DFT results

At the r²SCAN+D3(BJ) level, C3H9ClPb (P2_1/m, monoclinic) (remark: doubtful) shows a reciprocal of the direction-averaged inverse hole effective mass of 2.447 m₀. According to r²SCAN, ordered In0.5Al0.5N (C2/m, monoclinic) has a reciprocal of the direction-averaged inverse hole effective mass of 0.589 m₀. According to r²SCAN, Ag2HfWO6 (Fm-3m, cubic) has a reciprocal of the direction-averaged inverse hole effective mass of 1.742 m₀. At the PBEsol level, Mg2YbWO6 (R3, rhombohedral) (remark: doubtful) shows a reciprocal of the direction-averaged inverse hole effective mass of 1.046 m₀. At the PBEsol level, SbPTe2S4 (P1, triclinic) (with the lattice vectors of AsPTe2S4) shows a reciprocal of the direction-averaged inverse hole effective mass of 0.612 m₀. At the HSE06 level, GeO2 (P21/c) (remark: doubtful) shows a reciprocal of the direction-averaged inverse hole effective mass of 2.516 m₀. According to PBEsol, Mg2CdZnO4 (P3m1) (-1.2% biaxial strain in the (0001) plane) has a reciprocal of the direction-averaged inverse hole effective mass of 0.906 m₀, a strain-induced change in total energy of 1.897 meV per atom and an average in-plane stress (tensile positive) of -1.969 GPa. According to LAK, HfGe2Si3N8 (Cc, monoclinic) (remark: doubtful) has a reciprocal of the direction-averaged inverse hole effective mass of 1.912 m₀. According to LDA, Ag2CO3 (P21/m) (+1% uniaxial strain along [001]) (remark: doubtful) has a reciprocal of the direction-averaged inverse hole effective mass of 1.280 m₀. At the HISS level, C6H4ClNO2 (P-1) (remark: doubtful) shows a reciprocal of the direction-averaged inverse hole effective mass of 5.129 m₀. According to HSE06, InVO4 (Cmcm) (+2% biaxial strain in the (001) plane) (remark: doubtful) has a reciprocal of the direction-averaged inverse hole effective mass of 1.577 m₀. According to PBEsol, LiTiIrSn (F-43m, cubic) has a reciprocal of the direction-averaged inverse hole effective mass of 0.810 m₀, a polycrystalline shear modulus in the Voigt-Reuss-Hill approximation of 73.67 GPa, a Hill-averaged Young's modulus of 191.3 GPa, a C11 of 218.9 GPa and a C12 of 127.7 GPa.